First-principles data

formula & symmetry & system & functional & remark & shear sound speed (polycrystalline) [km s⁻¹] & Debye temperature derived from elastic moduli [K] \\
\hline
RbK3Tl2I6 & C2, monoclinic & - & PET-MAD-S 1.6 (machine-learned potential) & - & 1.209 & 112.6 \\
Mn2ReFeB4 & Pm, monoclinic & - & PET-OMat-S (machine-learned potential) & - & 3.895 & 624.6 \\
SrPb4Se5 & Immm, orthorhombic & - & DFT (PBEsol) & - & 1.930 & 208.7 \\
Be2Si2P3As & C2 & - & DFT (PBEsol) & - & 4.774 & 610.9 \\
RuPdAl2 & P4/mmm & - & r2SCAN meta-GGA & - & 3.754 & 521.5 \\
Y3Fe2Hg & P4/mmm, tetragonal & - & DFT (PBEsol) & not the ground state & 1.857 & 226.2 \\
AlPS2TeSe & P1, triclinic & 1:1 superlattice & DFT (PBEsol) & - & 1.886 & 211.9 \\
BeZnTeS & Cm & - & PET-OMAD-S (machine-learned potential) & - & 2.776 & 336.5 \\
Ti3Mo2Co & P4/mmm, tetragonal & - & DFT (PBEsol) & - & 2.264 & 313.5 \\
Ti6Nb3Ni2Pd & Cmmm, orthorhombic & - & MACE-MPA-0 (machine-learned potential) & - & 1.980 & 265.4 \\
ordered Ta0.5Nb0.5As & Pc, monoclinic & - & r2SCAN meta-GGA & - & 3.159 & 403.0 \\
Zr4Ag3AuZn4 & Imm2, orthorhombic & - & SevenNet-0 (machine-learned potential) & - & 1.677 & 213.6 \\
YBiO2Se & Cmcm, orthorhombic & - & MACE-MPA-0 (machine-learned potential) & - & 1.659 & 210.3 \\
BaVNiP2 & I-4m2, tetragonal & - & DFT (PBEsol) & - & 2.939 & 366.8 \\
K2Li4AsSb & Pmm2 & - & DFT (PBEsol) & - & 2.208 & 249.7 \\
Sn2SiGe3 & Cm, monoclinic & - & HSE06 hybrid DFT & - & 2.945 & 326.9 \\